DFT results

| formula | symmetry | system | method | surface formation energy [J m-2] |
|---|---|---|---|---|
| ScIn₂N₃(010) surface | Immm | 9.3-Å-thick slab | PET-OMat-S (machine-learned potential) | 0.74 |
| FePtNi(100) surface | C2 | 8.5-Å-thick slab | DFT-PBEsol | 2.16 |